Zr$_{2}$NiP$_{2}$ in P6$_{3}$/mmc, (10$\bar{1}$0) surface, 9.7 Å thick layer by HSE06 => electron work function 3.8 eV
YZr$_{3}$ in P6$_{3}$/mmc, (10$\bar{1}$0) surface, 11.4 Å thick layer by PBEsol => electron work function 3.4 eV
CaScSe$_{2}$ in P4/mmm, (110) surface, 14.0 Å thick layer by r²SCAN+rVV10 => electron work function 2.5 eV
Y$_{2}$Sc$_{4}$Sn$_{3}$O$_{2}$ in I4/mmm, (101) surface, 12.8 Å thick layer by r2SCAN => electron work function 2.9 eV